{"compound": "GaLiMg₆O₈", "space_group": "No. 123", "system": "uniaxial strain ε = -1% along [110]", "method": "DFT-PBE", "lowest zone-center optical phonon frequency (negative if imaginary) [cm⁻¹]": 143.7, "mean high-frequency relative permittivity": 3.424, "isotropically averaged refractive index n(λ → ∞)": 1.850}
{"compound": "As₂FeLiO₇", "space_group": "No. 5", "method": "DFT-PBEsol", "cell volume per atom [A^3/atom]": 11.7}
{"compound": "Pt₂S₈SnZr", "space_group": "No. 12", "method": "GFN1-xTB (tight binding)", "lowest zone-center optical phonon frequency (negative if imaginary) [cm⁻¹]": -31.04}
{"compound": "GeMg₄O₈Si", "space_group": "No. 156", "method": "DFT-r2SCAN", "effective mass of electrons [m0]": 0.44}